Calculated properties

perturbation theory (r2SCAN) gives GaAgTeS (Cc) a high-frequency dielectric constant used as input to AMSET of 8.1.
perturbation theory (r2SCAN) predicts that YInO3 (P63cm) has a high-frequency dielectric constant used as input to AMSET of 4.1.